Computed values

Sc3As [I-4] was studied in r2SCAN meta-GGA, where its avg. Bader vol. (Sc) equals 17.9 Å3 and its avg. Bader vol. (As) equals 31.6 Å3.
Within r2SCAN meta-GGA, Zr3MnGa3 [C2/m, No. 12] is found to have an avg. Bader vol. (Zr) of 16.5 Å3, an avg. Bader vol. (Mn) of 15.8 Å3 and an avg. Bader vol. (Ga) of 21.5 Å3.
Within r2SCAN+rVV10, La3RuBi [Pm, No. 6] is found to have an avg. Bader vol. (La) of 26.8 Å3, an avg. Bader vol. (Ru) of 28.6 Å3 and an avg. Bader vol. (Bi) of 45.1 Å3.
Ta3SeIBr6 [P3m1, No. 156] was studied in r2SCAN+rVV10, where its avg. Bader vol. (Ta) equals 14.4 Å3, its avg. Bader vol. (Se) equals 28.4 Å3, its avg. Bader vol. (I) equals 36.0 Å3 and its avg. Bader vol. (Br) equals 30.5 Å3.